DFT results

PBEsol predicts that the band of the O-H stretch of OH bonded to Sn (one mode per cell) at the reacting site after the step Sn-O-H* + HfCl4 → Sn-O-HfCl3* + HCl (earlier: SnCl4 binds at O-H and loses Cl as HCl, then H2O replaces the grafted group's Cl with OH, releasing HCl (three times)) on α-cristobalite SiO2(101) with 4.9 single silanols per nm² (1.6 nm² cell) (remark: not checked against measurements; the product may have lower forms) has an IR band intensity per simulation cell (electric field along the surface normal) of 13 km/mol.